{"formula": "bare MgO(100) surface", "case": "surface Mg atom (bonded to 5 O, and to F of the adsorbate; 0.1 Å above the adsorbate-free surface's top heavy atom; one of 2 alike) beside intact adsorbed ClF3, coverage 0.71 × 10¹⁴ cm⁻²", "xc": "PBEsol ΔSCF on r2SCAN+rVV10 geometries", "remark": "its lab check passed, but had no case like this; at best metastable, as a reacted form is lower", "core-level Mg 2p3/2 binding-energy shift (relative to the substrate's own line) [eV]": 0.68}
{"formula": "Si0.5Ge0.5(100)-(2×1):Cl with one Cl per dimer atom", "case": "Mg atom (in C5H5Mg; bonded to 5 C, and to 2 Cl of the surface) of reacted MgCp2 (turned into C10H10ClMg (with Cl from the slab, on Cl and Si)), coverage 0.82 × 10¹⁴ cm⁻²", "xc": "PBEsol ΔSCF on r2SCAN+rVV10 geometries", "remark": "not checked against measurements; one random arrangement of the alloy; other products may be lower", "core-level Mg 2p3/2 binding-energy shift (relative to Mg bonded to 10 C in gaseous MgCp2) [eV]": -0.50}